DFT results

NbW2MoS8 [Imm2] / r2SCAN+D3(BJ) / length of lattice vector a: 3.212 angstrom / b-axis lattice constant: 24.43 angstrom / c-axis length: 5.566 angstrom
hexagonal yttrium sesquioxide [P-3m1], substitutional barium impurity at the yttrium site, 1 in 18 / r2SCAN+D3(BJ) / total magnetization of the cell: 0.926 μB / largest single-site spin moment (m_max): 0.147 μB
CaPSe3 (110) [P2_1/c], 9.0 Å film / vdW-DF2 / EA: 4.96 eV
Ca3Ag2 intermetallic [P4/mbm], (100) slab, 12.0 Å film / r2SCAN+SOC / computed band gap: 0.00 eV